First-principles data

single Ni adatom at an A step (with a square microfacet) of Ag(111)
functional: transition-state theory on RPBE with r2SCAN+rVV10's prefactor
remark: the same calculation in r2SCAN+rVV10 missed its lab check on barriers; functionals disagree on its spin
rate per path of hopping along the step's foot (25 °C): 160000 s⁻¹
rate per path of hopping along the step's foot (100 °C): 4.9e+06 s⁻¹
rate per path of hopping along the step's foot (250 °C): 2.5e+08 s⁻¹
rate per path of hopping along the step's foot (400 °C): 2.2e+09 s⁻¹

single Mg adatom at an A step (with a square microfacet) of Ti(0001)
functional: transition-state theory on PBEsol
remark: the same calculation in r2SCAN+rVV10 missed its lab check on barriers; only a scale, as the barrier is under 3 kT
rate per path of hopping along the step's foot (400 °C): 2e+11 s⁻¹

isolated Nb(ads) at step B (triangular microfacet) of Pd(111)
functional: transition-state theory on r2SCAN+rVV10 with PBEsol's prefactor
remark: this method missed its lab check on barriers; the adatom is metastable, as it's lower once it enters or rearranges the surface; the slab's magnetism may be an artefact; the prefactor is assumed, and may be tenfold off
rate per path of hopping along the step's foot (25 °C): 290000 s⁻¹
rate per path of hopping along the step's foot (100 °C): 7.8e+06 s⁻¹
rate per path of hopping along the step's foot (250 °C): 3.4e+08 s⁻¹
rate per path of hopping along the step's foot (400 °C): 2.7e+09 s⁻¹

Ru adatom on Ru(0001) at a B step with a triangular microfacet and Sn at every third edge site
functional: transition-state theory on RPBE with PBEsol's prefactor
remark: the same calculation in r2SCAN+rVV10 missed its lab check on barriers; functionals disagree on its spin; the added element's arrangement is assumed
rate per path of hopping along the step's foot (25 °C): 1.8e-05 s⁻¹
rate per path of hopping along the step's foot (100 °C): 0.047 s⁻¹
rate per path of hopping along the step's foot (250 °C): 370 s⁻¹
rate per path of hopping along the step's foot (400 °C): 55000 s⁻¹

Co/Mo(110), single adatom at a close-packed step
functional: transition-state theory on r2SCAN+rVV10
remark: this method missed its lab check on barriers; the search for paths was incomplete; a saddle lies slightly off the traced path; functionals disagree on its spin; the slab's magnetism may be an artefact
rate per path of hopping along the step's foot (25 °C): 260000 s⁻¹
rate per path of hopping along the step's foot (100 °C): 6.6e+06 s⁻¹
rate per path of hopping along the step's foot (250 °C): 2.6e+08 s⁻¹
rate per path of hopping along the step's foot (400 °C): 2e+09 s⁻¹

isolated Ta(ads) at step B (triangular microfacet) of Pt(111)
functional: transition-state theory on RPBE with PBEsol's prefactor
remark: the same calculation in r2SCAN+rVV10 missed its lab check on barriers; the adatom is metastable, as it's lower once it enters or rearranges the surface
rate per path of hopping along the step's foot (25 °C): 43000 s⁻¹
rate per path of hopping along the step's foot (100 °C): 1.5e+06 s⁻¹
rate per path of hopping along the step's foot (250 °C): 8.7e+07 s⁻¹
rate per path of hopping along the step's foot (400 °C): 8.3e+08 s⁻¹

isolated Sn(ads) at step B (triangular microfacet) of Rh(111)
functional: transition-state theory on PBEsol
remark: the same calculation in r2SCAN+rVV10 missed its lab check on barriers
rate per path of hopping along the step's foot (25 °C): 20000 s⁻¹
rate per path of hopping along the step's foot (100 °C): 790000 s⁻¹
rate per path of hopping along the step's foot (250 °C): 5.1e+07 s⁻¹
rate per path of hopping along the step's foot (400 °C): 5.2e+08 s⁻¹

Zr/Ir(100), single adatom at a close-packed step
functional: transition-state theory on PBEsol with r2SCAN+rVV10's prefactor
remark: the same calculation in r2SCAN+rVV10 missed its lab check on barriers
rate per path of hopping along the step's foot (25 °C): 13 s⁻¹
rate per path of hopping along the step's foot (100 °C): 2600 s⁻¹
rate per path of hopping along the step's foot (250 °C): 1.1e+06 s⁻¹
rate per path of hopping along the step's foot (400 °C): 3.1e+07 s⁻¹

a single Au adatom at a close-packed step of Nb(110)
functional: transition-state theory on PBEsol
remark: the same calculation in r2SCAN+rVV10 missed its lab check on barriers
rate per path of hopping along the step's foot (25 °C): 250000 s⁻¹
rate per path of hopping along the step's foot (100 °C): 5.7e+06 s⁻¹
rate per path of hopping along the step's foot (250 °C): 2e+08 s⁻¹
rate per path of hopping along the step's foot (400 °C): 1.5e+09 s⁻¹

a single Ni adatom at a B step (with a triangular microfacet) of Hf(0001)
functional: transition-state theory on r2SCAN+rVV10 with PBEsol's prefactor
remark: this method missed its lab check on barriers; the slab's magnetism may be an artefact
rate per path of hopping along the step's foot (25 °C): 3.1e+09 s⁻¹
rate per path of hopping along the step's foot (100 °C): 1.1e+10 s⁻¹
rate per path of hopping along the step's foot (250 °C): 4.9e+10 s⁻¹

a single Sb adatom at a close-packed step of W(110)
functional: transition-state theory on PBEsol with r2SCAN+rVV10's prefactor
remark: the same calculation in r2SCAN+rVV10 missed its lab check on barriers
rate per path of hopping along the step's foot (25 °C): 4700 s⁻¹
rate per path of hopping along the step's foot (100 °C): 250000 s⁻¹
rate per path of hopping along the step's foot (250 °C): 2.3e+07 s⁻¹
rate per path of hopping along the step's foot (400 °C): 2.9e+08 s⁻¹

isolated Al(ads) at step B (triangular microfacet) of Au(111)
functional: transition-state theory on r2SCAN+rVV10
remark: this method missed its lab check on barriers; the adatom is metastable, as it's lower once it enters or rearranges the surface; a lower route may have been missed
rate per path of hopping along the step's foot (25 °C): 2.7e+09 s⁻¹
rate per path of hopping along the step's foot (100 °C): 1.1e+10 s⁻¹
rate per path of hopping along the step's foot (250 °C): 5.9e+10 s⁻¹
rate per path of hopping along the step's foot (400 °C): 1.5e+11 s⁻¹

single Ag adatom at an A step (with a square microfacet) of Zn(0001)
functional: transition-state theory on RPBE with r2SCAN+rVV10's prefactor
remark: the same calculation in r2SCAN+rVV10 missed its lab check on barriers
rate per path of hopping along the step's foot (25 °C): 5.7e+08 s⁻¹
rate per path of hopping along the step's foot (100 °C): 3e+09 s⁻¹
rate per path of hopping along the step's foot (250 °C): 2e+10 s⁻¹
rate per path of hopping along the step's foot (400 °C): 5.6e+10 s⁻¹

single Sn adatom at an A step (with a square microfacet) of Cu(111)
functional: transition-state theory on r2SCAN+rVV10
remark: this method missed its lab check on barriers
rate per path of hopping along the step's foot (25 °C): 2e+08 s⁻¹
rate per path of hopping along the step's foot (100 °C): 1.2e+09 s⁻¹
rate per path of hopping along the step's foot (250 °C): 1e+10 s⁻¹
rate per path of hopping along the step's foot (400 °C): 3.3e+10 s⁻¹

a single Bi adatom at a close-packed step of Ta(110)
functional: transition-state theory on RPBE with PBEsol's prefactor
remark: the same calculation in r2SCAN+rVV10 missed its lab check on barriers
rate per path of hopping along the step's foot (25 °C): 29000 s⁻¹
rate per path of hopping along the step's foot (100 °C): 1e+06 s⁻¹
rate per path of hopping along the step's foot (250 °C): 6.2e+07 s⁻¹
rate per path of hopping along the step's foot (400 °C): 5.9e+08 s⁻¹

a single Hf adatom at an A step (with a square microfacet) of Re(0001)
functional: transition-state theory on r2SCAN+rVV10
remark: this method missed its lab check on barriers
rate per path of hopping along the step's foot (25 °C): 6.4e+08 s⁻¹
rate per path of hopping along the step's foot (100 °C): 3.1e+09 s⁻¹
rate per path of hopping along the step's foot (250 °C): 1.9e+10 s⁻¹
rate per path of hopping along the step's foot (400 °C): 5.2e+10 s⁻¹